1. hydroxylated α-phase Al2O3(0001) at 15.3 bridging OH per nm², reaction O-H* + Nb(OEt)5 → O-Nb(OEt)4* + EtOH (first ligand exchange), cell area 1.37 nm²: rev-vdW-DF2//r²SCAN+rVV10 (remark: r2SCAN+rVV10 missed its lab check on barriers) energy barrier relative to the adsorbed reactants 0.45 eV, transition-state energy relative to the separated reactants -1.37 eV, reverse activation energy relative to the adsorbed products 0.48 eV
2. Pt(MeCp)Me3 adsorbed on bare Si(100), with buckled dimers (p(2×2)), molecular adsorbate, areal density 0.85 nm⁻²: ωB97M-V//r²SCAN+rVV10 (remark: the same calculation in r2SCAN+rVV10 missed its lab check; partly dissociated, with a bond stretched by over 18%; at best metastable, as a reacted form is lower in r2SCAN+rVV10) ΔE_ads (negative means binding) -3.09 eV
3. Si–Ge bond oxidation in SiF3-Ge(SiH3)3 (SiGe cluster model) by aqueous H2O2, multistep oxidation in 1 M etchant with 3 extra explicit solvent waters: ωB97M-V/SMD//B3LYP-D4 (remark: this method missed its lab check) electronic energy ΔE of the prereaction complex referenced to the free reactants -28.8 kJ mol⁻¹, Eel(TS1) − Eel(separated reactants) for Si–O bond formation with H transfer -24.4 kJ mol⁻¹, ΔEel(separated reactants → intermediate adduct) -35.9 kJ mol⁻¹, electronic energy of the second transition state relative to the separated reactants, Ge-O forms, Si-Ge breaks, O-O breaks and H transfer -2.3 kJ mol⁻¹, electronic energy of the post-reaction complex with respect to the separated reactants -492.3 kJ mol⁻¹
4. amorphous HfO2 surface at a coverage of 6.7 F atoms per nm², surface Hf atom (bonded to 3 O and 3 F, and to N of the adsorbate; 2.6 Å below the adsorbate-free surface's top heavy atom) beside intact adsorbed HfCp(NMe2)3, θ = 0.84 nm⁻²: PBEsol ΔSCF on r²SCAN+rVV10 geometries (remark: its lab check passed, but had no case like this; one small patch, and a learned potential made the glass; the surface is metastable, as it has a lower form; its calibration, in a metal, may not carry over; less sure for a transition metal in a compound) binding energy Eb of the hafnium 4f7/2 level with respect to the vacuum level of the surface without adsorbates (calibrated to one measured line) 22.15 eV
5. Al-doped polar orthorhombic ZrO2 (Pca2₁) with Al on 12.5% of cation sites and charge-compensating vacancies on 3.12% of O sites, coherent with the (111) plane of the polar phase at 0% biaxial strain, in its own most stable orientation, one SQS supercell (Zr28Al4O62): r²SCAN (remark: not checked against measurements; the polar phase is strongly distorted; the best-oriented polar phase is strongly distorted) energy difference from the polar Pca2_1 film, E − E_film(Pca2_1) 0.0 meV per formula unit
6. cubic titanium carbide (TiC) (space group Fm-3m), indium impurity atoms dissolved, chemical potentials bounded by the elemental phases or spontaneous vacancy formation, competing compounds not considered: RPBE on r²SCAN geometries (remark: not checked against measurements) equilibrium interstitial diffusion activation energy Q in the Ti-rich limit, measured from its lowest-energy site 7.70 eV, equilibrium interstitial diffusion activation energy Q in the C-rich limit, measured from its lowest-energy site 8.16 eV
7. the gas-phase ligand exchange Sn(CH3)Cl3 + Al(CH3)3 → Sn(CH3)2Cl2 + Al(CH3)2Cl: ωB97M-V//ωB97X-D3(BJ) (remark: not checked against measurements) Δ‡H at 298 K (singlet PES, referenced to separated reactants) -1.2 kJ mol⁻¹
8. wurtzite zinc oxide, osmium atom occupying a zinc lattice site, charge +1, spin 3/2, about Cs symmetry, nucleus: O with 3 Zn at 1.95 to 2.07 Å and 1 Os at 1.96 Å, 1.96 Å from the atom with the most spin, mean of 2 alike: HSE (remark: the ground state is unsure) ¹⁷O principal hyperfine coupling constant (smallest in magnitude) -2.74 MHz, ¹⁷O HFC principal value Aii (second largest in magnitude) -11.5 MHz, ¹⁷O principal hyperfine coupling constant (largest in magnitude) -17.1 MHz, A_iso^core(¹⁷O) 6.78 MHz
9. SiH2I2* → SiHI2* + H* on a RuSi(110) slab (CsCl type, Ru/Si-terminated) with a preadsorbed I coverage of 5.1 nm⁻², supercell area of 0.97 nm²: rev-vdW-DF2 length of the breaking Si-H bond in the transition state 3.43 Å, ν‡ (magnitude of the imaginary frequency, fixed slab) 459 cm-1, q_Bader(ads) at the TS -0.39 e, E_ZPE(TS) − E_ZPE(IS) -0.08 eV
10. the gas-phase ligand exchange Ti(N(CH3)2)3Cp + AlCl3 → Ti(N(CH3)2)3Cl + AlCpCl2: ωB97M-V//ωB97X-D3(BJ) Eckart transmission coefficient for the highest-energy transition state at 100 °C 1, Eckart transmission coefficient for the highest-energy transition state at 200 °C 1, Eckart transmission coefficient for the highest-energy transition state at 300 °C 1, Eckart transmission coefficient for the highest-energy transition state at 400 °C 1
11. a-InGaZnO (In:Ga:Zn = 4:1:1), O atom (neighbours Zn at 2.08 Å (which has 5 O), In at 2.10 Å (6 O), In at 2.14 Å (6 O), In at 2.30 Å (6 O)), sample 5, generated by quenching, no defect introduced, smeared by 1 eV, energy axis anchored to the peak position measured for ZnO: LAK with a full core hole on r²SCAN geometries (remark: not checked against measurements; a learned potential made the glass) O K-edge absorption cross section at the 1st of 2 peaks 1.01 Mb, peak absorption cross section at the oxygen K edge (2nd peak out of 2) 0.67 Mb
12. a-InGaZnO (In:Ga:Zn = 2:1:1), O atom (bonded to 3 In and 1 Ga at 1.82 to 2.53 Å), pristine, quenched model 8: LAK on r²SCAN geometries (remark: such values missed their lab check; a learned potential made the glass) ¹⁷O NMR quadrupolar coupling parameter C_Q -4.24 MHz
13. w-aluminum nitride, titanium atom occupying an aluminum lattice site adjacent to the hydrogen interstitial, charge -1, Cs symmetry, local vibrational mode: the 3rd highest of 3: HSE06 at r²SCAN's lattice harmonic frequency 1238 cm-1
14. clean (110) face of TiO2 in the rutile structure, Si atom (in Cl3Si; bonded to 3 Cl, and to O of the surface) of the adsorbed product of the step Si2Cl6 → SiCl3* + SiCl3* (SiCl3 = trichlorosilyl), θ = 0.87 nm⁻²: HSE06 ΔSCF on r²SCAN+rVV10 geometries (remark: not checked against measurements; the product may have lower forms) Si 2p3/2 CLS vs. the Si site with 3 Cl and one Si as bonded neighbors in gas-phase Si2Cl6 -0.34 eV
15. the reaction Sc(Me-amd)Cp2* → Sc(cyclo[CCHCHCHCH])(Me-amd)(Cp)* + H* on Al/Sc-terminated Al3Sc(111) precovered with 6.9 H per nm², 2.03 nm² cell, Me-amd: N,N'-dimethylacetamidinate: rev-vdW-DF2 (remark: this method missed its lab check on clean surfaces' barriers; the surface itself rearranges; the search may have missed a lower arrangement of the layer) barrier height from the adsorbed reactant to the transition state 1.27 eV, apparent activation barrier, referenced to the gas-phase reactant 0.34 eV
16. amorphous In-Zn oxide (In:Zn = 2:1), Zn atom (neighbours O at 1.84, 1.88 and 1.92 Å; nearest metal Zn at 2.71 Å; 2.68 Å from the defect) at an O vacancy (charge +2; the missing O was bonded to 1 In and 3 Zn; nearest metals Zn at 1.8 Å, Zn at 2.0 Å, In at 2.7 Å, Zn at 2.7 Å and In at 3.3 Å): HSE06 on r²SCAN geometries (remark: such values missed their lab check; a learned potential made the glass) ⁶⁷Zn quadrupole coupling constant (C_Q) 53.6 MHz, quadrupolar asymmetry parameter ηQ 0.41